Calculated properties

Calculations on the AuRu–a-HfO2 interface with r2SCAN meta-GGA (remark: a learned potential made the glass; this method failed a lab check: effective work function on HfO₂) yield an effective work function (EWF) of 4.764 eV. Calculations on amorphous SiZrO4 on InGaSb2 with r2SCAN meta-GGA (remark: a learned potential made the glass; this method failed its lab check) yield a dielectric layer mass density of 3.390 g cm⁻³ and an ε_inf (insulator) of 2.972. Calculations on Cmcm Gd3NbO7(100) on Cmcm Ta3N5(001) with r2SCAN+rVV10 yield a work of separation of 2.31 J/m², a shortest interatomic distance across the interface of 2.01 Å and a potential step due to the interface dipole of -2.50 eV. With r2SCAN with hybrid band edges, we obtain for an a-Hf0.8Mg0.2O1.8 gate dielectric on Si (remark: a learned potential made the glass; this method failed its lab check) a conduction band offset (CBO, Hf0.8Mg0.2O1.8 relative to Si) of 1.671 eV and a valence band offset (VBO, barrier for holes) of 3.401 eV.